DFT results

Calculations on C on O's site next to a vacancy of O in monoclinic HfO2 (P21/c) (on the O site with 4 Hf neighbours at a mean 2.20 Å and the O site with 3 Hf neighbours at a mean 2.08 Å, net spin 0 μB at charge +2 and 1 μB at charge +1, in a metastable form at charge +1) with r²SCAN (remark: it has rearranged away from the named sites; one charge is never the lowest (negative U); the host also self-traps holes; such energies were too low in their lab check) yield a vertical emission energy if radiative (hole capture at charge +1) of 2.31 eV.

With HISS, we obtain for a Sc-for-Si substitution next to a P-for-C substitution (ScSi–PC) in 4H-silicon carbide (No. 186) (on the quasi-cubic site of C and the quasi-cubic site of Si, net spin 1 μB at charge +1 and 0 μB at charge 0) (remark: such values missed their lab check) a vertical emission energy if radiative (electron capture at charge +1) of 2.65 eV, a vertical photoionization energy (electron release from charge 0) of 3.61 eV, a vertical emission energy if radiative (hole capture at charge 0) of 0.07 eV and a vertical photoionization energy (hole release from charge +1) of 1.03 eV.